DFT results

diamond cubic Si, point defect Cd_Si, charge +1, spin 3/2, about Td symmetry, nucleus: Si with 4 Si at 2.35 to 2.36 Å, 5.97 Å from the atom with the most spin, mean of 12 alike | r²SCAN on HSE06 geometries (remark: the isotropic part lacks core polarization) | ²⁹Si Fermi contact term: -5.62 MHz | anisotropic part b of the silicon-29 hyperfine interaction (where A∥ = a + 2b): -1.65 MHz
4H-SiC, V_C–O_C, 4H polytype, charge +1, spin 1/2, on the hexagonal site of C and the quasi-cubic site of C, about Cs symmetry, nucleus: Si with 4 C at 1.88 to 1.90 Å, 3.06 Å from the atom with the most spin, mean of 2 alike | r²SCAN on HSE06 geometries (remark: the isotropic part lacks core polarization) | ²⁹Si Fermi contact term: -22.0 MHz | anisotropic part b of the silicon-29 hyperfine interaction (where A∥ = a + 2b): -2.53 MHz
beta-Si3N4, point defect C_Si, charge -3, spin 1/2, about C1 symmetry, nucleus: Si with 4 N at 1.73 to 1.77 Å, 3.03 Å from the atom with the most spin | PBEsol on HSE06 geometries (remark: this charge is never the stable one; the isotropic part lacks core polarization) | ²⁹Si Fermi contact term: -25.0 MHz | anisotropic part b of the silicon-29 hyperfine interaction (where A∥ = a + 2b): -3.02 MHz
alpha-quartz SiO2, F_i–Al_Si, charge +1, spin 1/2, about C1 symmetry, nucleus: Si with 4 O at 1.59 to 1.66 Å, 1.66 Å from the atom with the most spin | DFT-HSE06 (remark: a lower, rearranged state exists; HSE06, which gave the structure, may spread the hole too far; the isotropic part lacks core polarization) | ²⁹Si Fermi contact term: 23.0 MHz | anisotropic part b of the silicon-29 hyperfine interaction (where A∥ = a + 2b): 0.49 MHz